DFT (r2SCAN) predicts that interstitial Al at the Si core of the Lomer edge dislocation in SiC [F-43m] (Burgers vector 1/2⟨110⟩, line along ⟨110⟩, glide plane (001), core structure: 5/7 ring, one defect per 12.3 Å of line) (remark: the crystal between the cell's cores is strongly sheared) has a distance from Al to its nearest atom (at the core, charge +1) of 1.93 Å, a Löwdin charge of Al (at the core, charge +1) of 0.50 e, a distance of its best site from the core's centre (charge +1) of 0.3 Å and an excess Voronoi volume of its best site in the clean core (charge +1) of 18.5 %.